DFT results

We ran MS0 on a (001) slab of tetragonal Ba₂VO₄ in I4/mmm, No. 139 (thickness t = 13.3 Å) and found that its electron affinity is 0.62 eV.
We ran LDA on a sheet of Sb₆SeTe₈ and found that its electron affinity is 4.71 eV.
When a (100) slab of tetragonal AlBAs₂ in P4̄m2, No. 115 (thickness t = 9.1 Å) is calculated with r2SCAN+D3(BJ)-ATM, the electron affinity is 4.56 eV.
When a (112̄0) slab of rhombohedral KIrSe₂ in R3̄m, No. 166 (thickness t = 7.7 Å) is calculated with r²SCAN, the electron affinity is 3.13 eV.
We ran LDA on a neutral gallium vacancy (V_{Ga}) in a sheet of RhGaSe₃ (simulation box of 20 atoms) and found that its electron affinity is 5.56 eV.
We ran r2SCAN+SOC on antimony incorporated on the bismuth sublattice (Sb_{Bi}) (site 1 of 2) in a sheet of SnGeBi₄Te₈ (x_Sb = 25%) and found that its electron affinity is 4.80 eV.
When a (101) slab of tetragonal AuGaSe₂ in I4̄2m, No. 121 (thickness t = 15.4 Å) is calculated with HISS, the electron affinity is 4.21 eV.
We ran MS1 on the (010) surface of SnBiSe3 in P21/m (4.0 Å film) and found that its electron affinity is 4.54 eV.
When a (100) slab of orthorhombic Na₄LiI₅ in Immm, No. 71 (thickness t = 6.7 Å) is calculated with r2SCAN+D4, the electron affinity is 1.98 eV.
We ran TASK on a (110) slab of tetragonal B₂PAs in I4̄2d, No. 122 (thickness t = 6.6 Å) and found that its electron affinity is 4.58 eV.
We ran HISS on a (112̄0) slab of rhombohedral V₃PO₇ in R3m, No. 160 (thickness t = 8.0 Å) and found that its electron affinity is 3.01 eV.
When a neutral selenium antisite on the sulfur site (Se_{S}) (site 2 of 2) in a sheet of In₈TeS₂Se₅ (simulation box of 32 atoms) is calculated with r2SCAN+D3(BJ)-ATM (remark: doubtful), the electron affinity is 4.15 eV.
We ran r²SCAN on a sheet of In₄Se₃S (remark: doubtful) and found that its electron affinity is 4.26 eV.
When a (110) slab of cubic SnPo in F4̄3m, No. 216 (thickness t = 7.6 Å) is calculated with r²SCAN, the electron affinity is 4.01 eV.
We ran mTASK on a (100) slab of tetragonal In₂BP₃ in I4̄m2, No. 119 (thickness t = 3.7 Å) and found that its electron affinity is 3.37 eV.
When a (110) slab of chalcopyrite Ga₂AsSb (thickness t = 8.4 Å) is calculated with TASK, the electron affinity is 3.43 eV.
We ran HISS on sulfur incorporated on the bromine sublattice (S_{Br}) in a sheet of RhTeBr (1 of 12 replaced) (remark: doubtful) and found that its electron affinity is 5.03 eV.
We ran PBEsol on the (11-20) surface of KLaS2 in R-3m (6.4 Å film) and found that its electron affinity is 2.22 eV.
We ran mBEEF on a (112̄0) slab of hexagonal CaCuAs in P6̄m2, No. 187 (thickness t = 8.1 Å) and found that its electron affinity is 3.49 eV.
When a (001) slab of L-Mg₂NF (thickness t = 5.0 Å) is calculated with HSE06, the electron affinity is 1.98 eV.
When the (010) surface of Sr2ScNbO6 in P21/c (11.4 Å film) is calculated with rev-vdW-DF2, the electron affinity is 3.14 eV.
When a (112̄0) slab of rhombohedral BaSrTe₂ in R3m, No. 160 (thickness t = 4.7 Å) is calculated with HISS, the electron affinity is 2.15 eV.
We ran PBEsol on the (11-20) surface of CdZn2S3 in R3m (7.8 Å film) and found that its electron affinity is 3.89 eV.
We ran HSE06 on a (010) slab of orthorhombic MgZn₄Se₄Te in Imm2, No. 44 (thickness t = 4.1 Å) and found that its electron affinity is 3.07 eV.